Simulation summary

Q: What does AM05 give for Cu$_{2}$NbVO$_{6}$ (R3) (remark: doubtful: it includes the strain energy of another functional's geometry)?
A: The mixing enthalpy with respect to R$\bar{3}$ CuVO$_{3}$ and R$\bar{3}$ CuNbO$_{3}$ is 3.369 meV/atom.